Ga4SnS7 (Pc)
functional: r2SCAN meta-GGA
E<sub>coh</sub>: 3.72 eV/atom

CuN<sub>3</sub> (copper(I) azide) (I4<sub>1</sub>/a)
functional: r2SCAN+rVV10
E<sub>coh</sub>: 4.07 eV/atom

Rb5Li6B11O22 (C2)
functional: r2SCAN meta-GGA
E<sub>coh</sub>: 5.77 eV/atom

calcite-type zinc carbonate, at the r²SCAN equilibrium geometry
functional: diffusion Monte Carlo
E<sub>coh</sub>: 5.00 eV/atom

Mg<sub>2</sub>Pb (magnesium plumbide) (Fm-3m)
functional: r2SCAN meta-GGA
E<sub>coh</sub>: 2.25 eV/atom

YCu2 (Imma)
functional: r2SCAN meta-GGA
E<sub>coh</sub>: 4.22 eV/atom

ZnMn2O4 (I41/amd)
functional: r2SCAN meta-GGA
E<sub>coh</sub>: 4.75 eV/atom

Cr<sub>2</sub>O<sub>3</sub> (chromic oxide) (R-3c), r2SCAN+U relaxed structure
functional: RPA
E<sub>coh</sub>: 5.22 eV/atom
expt.: cohesive energy = 2680.4 kJ/mol (298.15 K, atomisation enthalpy at 298 K)

Yb2Ni12P7 (P-6)
functional: r2SCAN+rVV10
E<sub>coh</sub>: 5.00 eV/atom

NaBO<sub>2</sub> (sodium metaborate) (R-3c)
functional: r2SCAN meta-GGA
E<sub>coh</sub>: 5.66 eV/atom

L12 scandium trialuminide, at the r²SCAN equilibrium geometry
functional: RPA
E<sub>coh</sub>: 3.87 eV/atom

KCu<sub>3</sub>S<sub>2</sub> (C2/m)
functional: r2SCAN+rVV10
E<sub>coh</sub>: 3.82 eV/atom

Lu5Ge3 (P63/mcm)
functional: r2SCAN meta-GGA
E<sub>coh</sub>: 5.03 eV/atom

tetragonal stannous oxide, geometry: r2SCAN-rVV10
functional: RPA
E<sub>coh</sub>: 4.29 eV/atom
expt.: cohesive energy = 837.1 kJ/mol (enthalpy of atomisation at 298.15 K)

Rb<sub>2</sub>Cu<sub>2</sub>TiS<sub>4</sub> (P4<sub>2</sub>/mcm)
functional: r2SCAN meta-GGA
E<sub>coh</sub>: 4.11 eV/atom

YBCO (Ba2YCu3O7)
functional: r2SCAN meta-GGA
E<sub>coh</sub>: 5.12 eV/atom

orthorhombic SiP (Cmc21), on the r2SCAN+rVV10 structure
functional: diffusion Monte Carlo
E<sub>coh</sub>: 4.14 eV/atom

LaIn3 (Pm-3m)
functional: r2SCAN+rVV10
E<sub>coh</sub>: 3.64 eV/atom

ZrAu<sub>2</sub> (I4/mmm)
functional: r2SCAN meta-GGA
E<sub>coh</sub>: 4.82 eV/atom

defect chalcopyrite cadmium indium telluride
functional: r2SCAN+rVV10
E<sub>coh</sub>: 2.85 eV/atom

BaV<sub>6</sub>O<sub>11</sub> (P6<sub>3</sub>/mmc)
functional: r2SCAN+rVV10
E<sub>coh</sub>: 6.35 eV/atom

CaTaO<sub>2</sub>N (calcium tantalum oxynitride) (Pmc2<sub>1</sub>)
functional: r2SCAN+rVV10
E<sub>coh</sub>: 6.94 eV/atom

Ba4Cu3Ge20 (Pm-3n)
functional: r2SCAN+rVV10
E<sub>coh</sub>: 4.14 eV/atom

C40 tantalum disilicide
functional: r2SCAN meta-GGA
E<sub>coh</sub>: 6.22 eV/atom

gamma-silicon nitride (Fd-3m)
functional: r2SCAN meta-GGA
E<sub>coh</sub>: 5.86 eV/atom
expt.: Si3N4 (hexagonal): cohesive energy = 5.93 eV per atom (atomization energy from thermochemical data at 298 K)

MoOCl<sub>2</sub> (molybdenum oxydichloride) (C2/m)
functional: r2SCAN meta-GGA
E<sub>coh</sub>: 4.29 eV/atom

L21 Pd<sub>2</sub>TiIn, at the r²SCAN equilibrium geometry
functional: RPA
E<sub>coh</sub>: 4.20 eV/atom

Nb<sub>5</sub>Si<sub>3</sub> (pentaniobium trisilicide) (I4/mcm)
functional: r2SCAN+rVV10
E<sub>coh</sub>: 6.79 eV/atom

K<sub>2</sub>Mo<sub>3</sub>O<sub>10</sub> (potassium trimolybdate) (C2/c)
functional: r2SCAN+rVV10
E<sub>coh</sub>: 5.44 eV/atom

AlB2-type LuB2 (P6/mmm)
functional: r2SCAN meta-GGA
E<sub>coh</sub>: 6.30 eV/atom

UB2 (P6/mmm)
functional: r2SCAN meta-GGA
E<sub>coh</sub>: 6.55 eV/atom
expt.: cohesive energy = 430.3 kcal/mol, or 6.22 eV per atom (derived from formation enthalpy at 298 K)

Pd<sub>2</sub>Ga (Pnma)
functional: r2SCAN+rVV10
E<sub>coh</sub>: 4.63 eV/atom